Simulation summary

* In-adatom-stabilized clean InN(0001)-(2×2) surface, neutral Mg atom on In's site, 1.30 nm² supercell: r²SCAN+rVV10 (remark: includes a rearrangement of the surface; the polar slab has an unscreened field) mean length of the Mg atom's bonds to the host (in the top atomic layer (a site that bears an adatom)) 2.03 Å